Compound  Symmetry  System  Functional  Remark  Result
Ge  -  Cu_Ge, at the measured lattice, charge 0, spin 1/2, about Cs symmetry, nucleus: Ge with 4 Ge at 2.45 to 2.46 Å, 6.17 Å from the atom with the most spin, mean of 2 alike  DD-PBE0 on HSE06 geometries  probably depends on the cell's size; sensitive to the k-mesh; rough, as it's sensitive to the k-mesh; the isotropic part lacks core polarization  isotropic ⁷³Ge hyperfine constant -2.99 MHz; ⁷³Ge axial hyperfine parameter b (defined by A∥ = a + 2b) -1.80 MHz
amorphous In-Ga oxide (In:Ga = 2:1)  -  O atom (bonded to 3 In and 1 Ga at 1.86 to 2.38 Å), defect-free, quenched sample 8  HSE06 on r2SCAN geometries  such values missed their lab check; a learned potential made the glass; the sign means little, as η is near 1  ¹⁷O QCC (C_Q) 2.34 MHz
diamond(111), with one H on each top C atom  -  Hf atom (in C6H18HfN3; bonded to 3 N, and to C of the surface) of the adsorbed product of the step C-H* + Hf(NMe2)4 → C-Hf(NMe2)3* + HNMe2, coverage 1.14 per nm²  r2SCAN on r2SCAN+rVV10 geometries  the product may have lower forms  net Bader charge of the hafnium atom in the ground state 2.27 e
hydroxylated α-Al2O3(0001) surface with 15.3 bridging OH groups per nm²  -  ordered monolayer of the silanetriol C6H7F9O3Si (O-H* + R-Si(OH)3 → O-Si(OH)2R* + H2O, R = 1H,1H,2H,2H-perfluorohexyl), 2.56 molecules per nm², 1 per cell  optB88-vdW on rev-vdW-DF2 geometries  not checked against measurements; the silanes aren't cross-linked  grafting energy per molecule from the vapour onto the ungrafted surface (favourable when negative) -1.08 eV
Si4O5N2/Si(001)  -  Si atom (bonded to 3 O at 1.59 to 1.78 Å and 1 Si at 2.32 Å; 1.7 Å from the defect's centre; 0.9 Å into the amorphous Si4O5N2 from the interface) at an N vacancy (charge +1; 1.9 Å into the amorphous Si4O5N2 from the interface) in a stack  HSE06 ΔSCF  atoms' shifts narrowly missed their lab check; one small model of the interface; atoms move off their sites; the frozen core made Si's shifts 12% too large in test molecules  Si 2p BE shift vs. the same atom without the defect 1.44 eV
W  Pm-3n  vanadium diffusing by the vacancy mechanism, on W's site, paired with a vacancy of W  DFT-r2SCAN  this method missed its lab check on differences between solutes  Q with thermal equilibrium vacancies 6.67 eV; diffusion activation energy at constant vacancy concentration 2.90 eV
GaAs  -  Pt_Ga, charge -2, spin 1/2, about Cs symmetry, nucleus: As with 1 Pt at 2.42 Å and 3 Ga at 2.43 to 2.44 Å, 2.42 Å from the atom with the most spin  DD-PBE0 on HSE06 geometries  the isotropic part lacks core polarization  ⁷⁵As isotropic hfcc 398 MHz; b(⁷⁵As) (anisotropic hf term, A∥ = a + 2b) 46.4 MHz
a Si vacancy near the interface of HfO2/SiO2 on Si(001)  -  4.4 Å into the Si from interface 1, the upper (001) face of Si against SiO2, at a site bonded to 4 Si  HISS  one site in one model; shallow levels aren't counted; the defect moves or rebonds away from this site; a nearby site is lower; a lower state of another sort isn't counted; a broken-symmetry spin state  charge state of lowest formation energy with E_F at the silicon valence band edge 2 e; stable charge q with the Fermi energy at the bottom of the Si conduction band -2 e
In-Ga-Zn oxide (amorphous, 1:1:4 metal atomic ratio)  -  Zn atom (bonded to 4 O; 3.32 Å from the defect) at an O vacancy holding one H (charge -1; as H on metal; the missing O was bonded to 1 Ga and 2 Zn; nearest metals Ga at 1.6 Å, Zn at 1.7 Å, Zn at 2.3 Å, Zn at 3.1 Å and Zn at 3.2 Å)  HSE06 on r2SCAN geometries  such values missed their lab check; a learned potential made the glass; metals trap two of the electrons, and in HSE06 such forms are almost never as stable as charge +1; the sign means little, as η is near 1  ⁶⁷Zn quadrupole coupling constant (C_Q) 11.8 MHz
single F adatom on bare rutile TiO2(110)  -  -  HSE06//r2SCAN+rVV10  the same calculation in r2SCAN+rVV10 missed its lab check on barriers; it may desorb before it hops; the program warned about an electronic state; may depend on the cell and k-mesh; depends on the slab's thickness  surface migration energy by the hopping mechanism, easiest direction 1.482 eV; adatom migration barrier for hopping in the second most favourable direction 2.629 eV
interstitial O in amorphous In2O3  -  at a site where it rests at charge 0 as a peroxide ion, with O bonded to In at 2.20 Å, In at 2.49 Å, In at 2.58 Å, In at 2.65 Å, and O bonded to In at 2.21 Å, In at 2.27 Å, In at 2.31 Å, Fermi level at the conduction band minimum, against ½O2  HISS  a learned potential made the glass; not checked against measurements, and a related check on crystals missed; a single hole may be bound too weakly; one site in one model; a lower form of another sort isn't counted  formation energy of the defect in the -1 charge state 0.58 eV
BN  F-43m  Fe on B's site, charge +1, atom: B with 4 N at 1.54 to 1.57 Å, 2.6 Å from the defect  DFT-r2SCAN  -  net Bader charge on B in the ground state 2.19 e; Δq_Bader(B) relative to the pristine bulk 0.00 e
hydroxylated monoclinic HfO2(-111), with 2.3 terminal OH and 2.3 bridging OH per nm²  -  surface O atom (bonded to Hf, and to Si of the adsorbate; accepting an H bond from O; 0.1 Å above the adsorbate-free surface's top heavy atom) beside reacted SiMe2Cl2 (split into C2H6ClSi (on Hf and O) and Cl (on Hf)), coverage 0.76 per nm²  PBEsol ΔSCF on r2SCAN+rVV10 geometries  its lab check passed, but had no case like this; other products may be lower  O 1s BE (vs. E_vac of the adsorbate-free surface, one-point calibration to experiment) 535.89 eV; ΔBE(O 1s) vs. the substrate peak 0.54 eV
hydroxylated (101) face of α-cristobalite SiO2 with 4.9 OH nm⁻² present as single silanols  -  band of the O-H stretch of weakly hydrogen-bonded OH bonded to Si (the higher in wavenumber of 2 such; 2 modes per cell) at the reacting site before the step O-H* + SiH2I2 → O-SiH2I* + HI, 1.6 nm² cell  r2SCAN+rVV10  not checked against measurements  out-of-plane IR intensity per cell 8.9 km/mol
Si3N4/Al0.25Ga0.75N (polar faces)  -  N atom (bonded to 3 Si at 1.74 to 1.79 Å; 3.6 Å from the defect's centre; 3.6 Å into the amorphous Si3N4 from the interface at the metal face (0001) of Al0.25Ga0.75N) at an N vacancy (charge +1; 5.3 Å into the amorphous Si3N4 from the interface at the N face (000-1) of Al0.25Ga0.75N) in a stack  HSE06 ΔSCF  atoms' shifts narrowly missed their lab check; one small model of the interface; includes a wider rearrangement of the stack; includes this model's interface dipole  shift in the nitrogen 1s core-electron binding energy from its mean inside the pristine Al0.25Ga0.75N 0.02 eV
the gas-phase dissociative electron attachment e⁻ + TiCl4(thf) → TiCl3(thf) + Cl⁻  -  thf: tetrahydrofuran  B2GP-PLYP-D3(BJ)//ωB97X-D3(BJ)  not checked against measurements  thermochemical threshold at 0 K -0.25 eV